First-principles data

Calculations on an O atom (bonded to 4 In; 2.79 Å from the defect) at interstitial H (charge -1; as a hydroxyl; nearest metals Zn at 2.5 Å, In at 2.7 Å, Zn at 2.7 Å, Zn at 2.8 Å and In at 3.1 Å) in amorphous 2:1:3 indium-gallium-zinc oxide with DFT (r2SCAN) (remark: not checked against measurements; a learned potential made the glass; metals trap two of the electrons, and in HSE06 such forms are almost never as stable as charge +1; includes a lasting rearrangement of the glass; without the cell's charged background, about 0.2 eV higher per unit of positive charge; with the core hole its sign may differ) yield a ΔE_B(O 1s, initial state) with respect to the pristine-film O average of 0.55 eV and an O 1s binding energy shift in the initial-state approximation, relative to the same atom without the defect of 0.39 eV. Calculations on an O atom (bonded to 3 Ga; 3.58 Å from the defect) at interstitial H (charge -1; as H on metal; nearest metals Ga at 1.6 Å, Ga at 2.0 Å, Ga at 3.1 Å, Ga at 3.6 Å and Ga at 3.6 Å) in amorphous Ga2O3 with DFT (r2SCAN) (remark: not checked against measurements; a learned potential made the glass; usually not the lowest form at this charge; without the cell's charged background, about 0.2 eV higher per unit of positive charge; with the core hole its sign may differ) yield a ΔE_B(O 1s, initial state) with respect to the pristine-film O average of -0.13 eV and an O 1s binding energy shift in the initial-state approximation, relative to the same atom without the defect of 0.09 eV. With DFT (r2SCAN), we obtain for an O atom (neighbours Zn at 1.99 Å (which has 5 O), In at 2.18 Å (5 O), In at 2.24 Å (5 O), In at 2.26 Å (6 O)) in amorphous 2:1:2 indium-gallium-zinc oxide (non-defective cell, melt-quench realization 6) (remark: not checked against measurements; a learned potential made the glass) a ΔE_B(O 1s, initial state) with respect to the pristine-film O average of 0.08 eV. Calculations on an O atom (bonded to 2 In and 1 Zn; 3.46 Å from the defect) at an O vacancy (charge +2; the missing O was bonded to 4 In; nearest metals In at 2.3 Å, In at 2.7 Å, In at 2.7 Å, In at 2.8 Å and In at 3.4 Å) in amorphous In-Zn oxide (In:Zn = 5:1) with DFT (r2SCAN) (remark: not checked against measurements; a learned potential made the glass; without the cell's charged background, about 0.2 eV higher per unit of positive charge; with the core hole its sign may differ) yield a ΔE_B(O 1s, initial state) with respect to the pristine-film O average of 0.41 eV and an O 1s binding energy shift in the initial-state approximation, relative to the same atom without the defect of 0.02 eV. Calculations on an O atom (bonded to 1 In and 2 Ga; 3.54 Å from the defect) at interstitial H (charge -1; as a hydroxyl; nearest metals Ga at 2.4 Å, Zn at 2.4 Å, In at 2.7 Å, Ga at 3.0 Å and Ga at 3.0 Å) in amorphous 1:3:2 indium-gallium-zinc oxide with DFT (r2SCAN) (remark: not checked against measurements; a learned potential made the glass; metals trap two of the electrons, and in HSE06 such forms are almost never as stable as charge +1; without the cell's charged background, about 0.2 eV higher per unit of positive charge; with the core hole its sign may differ) yield a ΔE_B(O 1s, initial state) with respect to the pristine-film O average of -0.29 eV and an O 1s binding energy shift in the initial-state approximation, relative to the same atom without the defect of -0.36 eV. Calculations on an O atom (bonded to 1 In and 3 Zn; 2.49 Å from the defect) at interstitial H (charge +1; as a hydroxyl; nearest metals Zn at 2.4 Å, In at 2.5 Å, Zn at 2.5 Å, Ga at 2.6 Å and Zn at 2.7 Å) in amorphous 3:2:1 indium-gallium-zinc oxide with DFT (r2SCAN) (remark: not checked against measurements; a learned potential made the glass; without the cell's charged background, about 0.2 eV higher per unit of positive charge; with the core hole its sign may differ) yield a ΔE_B(O 1s, initial state) with respect to the pristine-film O average of 0.31 eV and an O 1s binding energy shift in the initial-state approximation, relative to the same atom without the defect of 0.15 eV. Calculations on an O atom (bonded to 3 In and 1 Ga; 2.77 Å from the defect) at interstitial H (charge -1; as a hydroxyl; nearest metals In at 2.5 Å, Ga at 2.7 Å, In at 2.8 Å, In at 2.8 Å and Ga at 2.9 Å) in a-In-Ga-O (cation ratio In:Ga = 2:1) with DFT (r2SCAN) (remark: not checked against measurements; a learned potential made the glass; it may ionize in a larger cell; metals trap two of the electrons, and in HSE06 such forms are almost never as stable as charge +1; includes a lasting rearrangement of the glass; without the cell's charged background, about 0.2 eV higher per unit of positive charge; with the core hole its sign may differ) yield a ΔE_B(O 1s, initial state) with respect to the pristine-film O average of 0.08 eV and an O 1s binding energy shift in the initial-state approximation, relative to the same atom without the defect of -0.28 eV. With DFT (r2SCAN), we obtain for an O atom (bonded to 2 Ga and 2 Zn; 2.84 Å from the defect) at an O vacancy holding two H (charge 0; as two H on metals; the missing O was bonded to 1 Ga and 2 Zn; nearest metals Ga at 1.8 Å, Zn at 2.0 Å, Zn at 2.1 Å, Zn at 2.8 Å and Zn at 3.7 Å) in a-Ga-Zn-O (cation ratio Ga:Zn = 1:1) (remark: not checked against measurements; a learned potential made the glass; with the core hole its sign may differ) a ΔE_B(O 1s, initial state) with respect to the pristine-film O average of 0.81 eV and an O 1s binding energy shift in the initial-state approximation, relative to the same atom without the defect of 0.28 eV. Calculations on an O atom (bonded to 3 In; 2.90 Å from the defect) at an O vacancy holding one H (charge -1; as H on metal; the missing O was bonded to 4 In; nearest metals In at 2.0 Å, In at 2.4 Å, Zn at 2.6 Å, In at 2.8 Å and In at 2.8 Å) in amorphous 10:1:1 indium-gallium-zinc oxide with DFT (r2SCAN) (remark: not checked against measurements; a learned potential made the glass; it may ionize in a larger cell; metals trap two of the electrons, and in HSE06 such forms are almost never as stable as charge +1; includes a lasting rearrangement of the glass; without the cell's charged background, about 0.2 eV higher per unit of positive charge; with the core hole its sign may differ) yield a ΔE_B(O 1s, initial state) with respect to the pristine-film O average of -0.14 eV and an O 1s binding energy shift in the initial-state approximation, relative to the same atom without the defect of 0.03 eV. Calculations on an O atom (bonded to 2 In and 2 Zn; 2.80 Å from the defect) at an O vacancy (charge +2; the missing O was bonded to 2 In and 2 Zn; nearest metals In at 2.1 Å, Zn at 2.4 Å, In at 2.6 Å, Zn at 2.8 Å and Zn at 2.8 Å) in amorphous In-Ga-Zn oxide (In:Ga:Zn = 5:1:3) with DFT (r2SCAN) (remark: not checked against measurements; a learned potential made the glass; includes a lasting rearrangement of the glass; without the cell's charged background, about 0.2 eV higher per unit of positive charge; with the core hole its sign may differ) yield a ΔE_B(O 1s, initial state) with respect to the pristine-film O average of 0.10 eV and an O 1s binding energy shift in the initial-state approximation, relative to the same atom without the defect of 0.03 eV. Calculations on an O atom (bonded to 1 In, 1 Ga and 1 Zn; 2.80 Å from the defect) at an O vacancy holding one H (charge -1; as H on metal; the missing O was bonded to 1 Ga and 2 Zn; nearest metals Zn at 1.2 Å, Zn at 1.8 Å, Ga at 1.9 Å, Zn at 3.3 Å and Ga at 3.8 Å) in amorphous InGaZnO4 of low density (5.53 g/cm³) with DFT (r2SCAN) (remark: not checked against measurements; a learned potential made the glass; it may ionize in a larger cell; metals trap two of the electrons, and in HSE06 such forms are almost never as stable as charge +1; without the cell's charged background, about 0.2 eV higher per unit of positive charge; with the core hole its sign may differ) yield a ΔE_B(O 1s, initial state) with respect to the pristine-film O average of -0.40 eV and an O 1s binding energy shift in the initial-state approximation, relative to the same atom without the defect of -0.14 eV. Calculations on an O atom (bonded to 3 In and 1 Ga; 3.89 Å from the defect) at an O vacancy holding one H (charge +1; as H on metal; the missing O was bonded to 3 In and 1 Ga; nearest metals In at 2.0 Å, In at 2.1 Å, Ga at 2.1 Å, In at 2.7 Å and Ga at 3.7 Å) in a-In-Ga-O (cation ratio In:Ga = 3:1) with DFT (r2SCAN) (remark: not checked against measurements; a learned potential made the glass; without the cell's charged background, about 0.2 eV higher per unit of positive charge; with the core hole its sign may differ) yield a ΔE_B(O 1s, initial state) with respect to the pristine-film O average of 0.98 eV and an O 1s binding energy shift in the initial-state approximation, relative to the same atom without the defect of 0.03 eV. With DFT (r2SCAN), we obtain for an O atom (bonded to 4 In; 3.77 Å from the defect) at an O vacancy holding one H (charge -1; as H on metal; the missing O was bonded to 3 In and 1 Ga; nearest metals Ga at 1.6 Å, In at 1.8 Å, In at 2.3 Å, In at 2.7 Å and In at 3.4 Å) in amorphous 3:1:1 indium-gallium-zinc oxide (remark: not checked against measurements; a learned potential made the glass; metals trap two of the electrons, and in HSE06 such forms are almost never as stable as charge +1; without the cell's charged background, about 0.2 eV higher per unit of positive charge; with the core hole its sign may differ) a ΔE_B(O 1s, initial state) with respect to the pristine-film O average of -0.31 eV and an O 1s binding energy shift in the initial-state approximation, relative to the same atom without the defect of -0.13 eV. Calculations on an O atom (bonded to 3 In; 3.98 Å from the defect) at interstitial H (charge -1; as H on metal; nearest metals Zn at 1.6 Å, Zn at 1.7 Å, In at 2.9 Å, In at 2.9 Å and Zn at 3.0 Å) in amorphous 1:1:4 indium-gallium-zinc oxide with DFT (r2SCAN) (remark: not checked against measurements; a learned potential made the glass; usually not the lowest form at this charge; without the cell's charged background, about 0.2 eV higher per unit of positive charge; with the core hole its sign may differ) yield a ΔE_B(O 1s, initial state) with respect to the pristine-film O average of -0.48 eV and an O 1s binding energy shift in the initial-state approximation, relative to the same atom without the defect of -0.01 eV. Calculations on an O atom (bonded to 2 Ga and 1 Zn; 2.74 Å from the defect) at an O vacancy (charge 0; the missing O was bonded to 2 Ga and 1 Zn; nearest metals Ga at 1.4 Å, Ga at 1.7 Å, Zn at 2.3 Å, Ga at 3.1 Å and Ga at 3.1 Å) in amorphous Ga-Zn oxide (Ga:Zn = 2:1) with DFT (r2SCAN) (remark: not checked against measurements; a learned potential made the glass; with the core hole its sign may differ) yield a ΔE_B(O 1s, initial state) with respect to the pristine-film O average of 0.42 eV and an O 1s binding energy shift in the initial-state approximation, relative to the same atom without the defect of 0.08 eV. With DFT (r2SCAN), we obtain for an O atom (bonded to 1 Ga and 3 Zn; 3.52 Å from the defect) at an O vacancy (charge +2; the missing O was bonded to 1 Ga and 2 Zn; nearest metals Zn at 1.8 Å, Ga at 1.9 Å, Zn at 2.2 Å, Ga at 3.1 Å and Zn at 3.4 Å) in amorphous Ga-Zn oxide (Ga:Zn = 1:2) (remark: not checked against measurements; a learned potential made the glass; includes a lasting rearrangement of the glass; without the cell's charged background, about 0.2 eV higher per unit of positive charge; with the core hole its sign may differ) a ΔE_B(O 1s, initial state) with respect to the pristine-film O average of 0.39 eV and an O 1s binding energy shift in the initial-state approximation, relative to the same atom without the defect of -0.10 eV. Calculations on an O atom (bonded to 4 Zn; 2.91 Å from the defect) at interstitial H (charge +1; as a hydroxyl; nearest metals Zn at 2.5 Å, Zn at 2.6 Å, Zn at 2.6 Å, Zn at 2.7 Å and Zn at 2.9 Å) in amorphous In-Zn oxide (In:Zn = 1:2) with DFT (r2SCAN) (remark: not checked against measurements; a learned potential made the glass; without the cell's charged background, about 0.2 eV higher per unit of positive charge; with the core hole its sign may differ) yield a ΔE_B(O 1s, initial state) with respect to the pristine-film O average of -0.18 eV and an O 1s binding energy shift in the initial-state approximation, relative to the same atom without the defect of 0.00 eV. Calculations on an O atom (bonded to 3 In and 1 Zn; 3.42 Å from the defect) at an O vacancy with one H 2.6 Å away (charge -1; as H on metal; the missing O was bonded to 3 In and 1 Zn; the metals nearest to the vacant site are Ga at 1.7 Å, In at 1.7 Å, In at 2.5 Å, In at 2.9 Å and Zn at 3.2 Å) in amorphous 4:1:1 indium-gallium-zinc oxide with DFT (r2SCAN) (remark: not checked against measurements; a learned potential made the glass; metals trap two of the electrons, and in HSE06 such forms are almost never as stable as charge +1; without the cell's charged background, about 0.2 eV higher per unit of positive charge; with the core hole its sign may differ) yield a ΔE_B(O 1s, initial state) with respect to the pristine-film O average of -0.50 eV and an O 1s binding energy shift in the initial-state approximation, relative to the same atom without the defect of -0.10 eV. With DFT (r2SCAN), we obtain for an O atom (bonded to 2 In and 2 Ga; 3.74 Å from the defect) at an O vacancy (charge +2; the missing O was bonded to 3 In and 1 Ga; nearest metals In at 2.3 Å, In at 2.3 Å, Ga at 2.5 Å, In at 2.9 Å and Ga at 3.6 Å) in a-In-Ga-O (cation ratio In:Ga = 1:2) (remark: not checked against measurements; a learned potential made the glass; includes a lasting rearrangement of the glass; without the cell's charged background, about 0.2 eV higher per unit of positive charge; with the core hole its sign may differ) a ΔE_B(O 1s, initial state) with respect to the pristine-film O average of 0.61 eV and an O 1s binding energy shift in the initial-state approximation, relative to the same atom without the defect of 0.23 eV. Calculations on an O atom (of a hydroxyl; neighbours Ga at 1.98 Å (which has 5 O), In at 2.11 Å (4 O); H at 0.984 Å; 0.98 Å from the defect) at interstitial H (charge -1; as a hydroxyl; nearest metals Ga at 2.4 Å, In at 2.6 Å, Ga at 2.6 Å, Ga at 2.9 Å and In at 3.2 Å) in a-In-Ga-O (cation ratio In:Ga = 1:5) with DFT (r2SCAN) (remark: not checked against measurements; a learned potential made the glass; metals trap two of the electrons, and in HSE06 such forms are almost never as stable as charge +1; includes a lasting rearrangement of the glass; without the cell's charged background, about 0.2 eV higher per unit of positive charge; with the core hole its sign may differ) yield a ΔE_B(O 1s, initial state) with respect to the pristine-film O average of -0.13 eV and an O 1s binding energy shift in the initial-state approximation, relative to the same atom without the defect of -0.27 eV. With DFT (r2SCAN), we obtain for an O atom (bonded to 2 In and 1 Zn; to 2 In and 2 Zn without the defect; 2.51 Å from the defect) at an O vacancy holding two H (charge +2; as one H on metal and a hydroxyl; the missing O was bonded to 2 In and 2 Zn; nearest metals Zn at 1.8 Å, In at 2.4 Å, In at 2.4 Å, Zn at 2.8 Å and Zn at 3.6 Å) in a-In-Zn-O (cation ratio In:Zn = 1:5) (remark: not checked against measurements; a learned potential made the glass; without the cell's charged background, about 0.2 eV higher per unit of positive charge; with the core hole its sign may differ) a ΔE_B(O 1s, initial state) with respect to the pristine-film O average of 0.50 eV and an O 1s binding energy shift in the initial-state approximation, relative to the same atom without the defect of 0.42 eV. With DFT (r2SCAN), we obtain for an O atom (bonded to 1 Ga and 3 Zn; 3.56 Å from the defect) at interstitial H (charge +1; as a hydroxyl; nearest metals Zn at 2.4 Å, Zn at 2.6 Å, Zn at 3.1 Å, Ga at 3.1 Å and Zn at 3.1 Å) in amorphous Ga-Zn oxide (Ga:Zn = 1:5) (remark: not checked against measurements; a learned potential made the glass; without the cell's charged background, about 0.2 eV higher per unit of positive charge; with the core hole its sign may differ) a ΔE_B(O 1s, initial state) with respect to the pristine-film O average of 0.15 eV and an O 1s binding energy shift in the initial-state approximation, relative to the same atom without the defect of 0.01 eV. Calculations on an O atom (bonded to 1 In and 2 Ga; 3.55 Å from the defect) at interstitial H (charge +1; as a hydroxyl; nearest metals Ga at 2.4 Å, Ga at 2.4 Å, Ga at 2.8 Å, Zn at 2.9 Å and Ga at 3.0 Å) in amorphous In-Ga-Zn oxide (In:Ga:Zn = 1:4:1) with DFT (r2SCAN) (remark: not checked against measurements; a learned potential made the glass; without the cell's charged background, about 0.2 eV higher per unit of positive charge; with the core hole its sign may differ) yield a ΔE_B(O 1s, initial state) with respect to the pristine-film O average of 0.14 eV and an O 1s binding energy shift in the initial-state approximation, relative to the same atom without the defect of -0.08 eV. With DFT (r2SCAN), we obtain for an O atom (bonded to 1 In, 1 Ga and 2 Zn; 3.21 Å from the defect) at an O vacancy holding one H (charge -1; as H on metal; the missing O was bonded to 1 In, 1 Ga and 2 Zn; nearest metals Ga at 2.0 Å, Zn at 2.1 Å, Zn at 2.1 Å, In at 2.5 Å and Ga at 3.3 Å) in amorphous In-Ga-Zn oxide (In:Ga:Zn = 3:1:2) (remark: not checked against measurements; a learned potential made the glass; it may ionize in a larger cell; metals trap two of the electrons, and in HSE06 such forms are almost never as stable as charge +1; without the cell's charged background, about 0.2 eV higher per unit of positive charge; with the core hole its sign may differ) a ΔE_B(O 1s, initial state) with respect to the pristine-film O average of 0.45 eV and an O 1s binding energy shift in the initial-state approximation, relative to the same atom without the defect of -0.01 eV.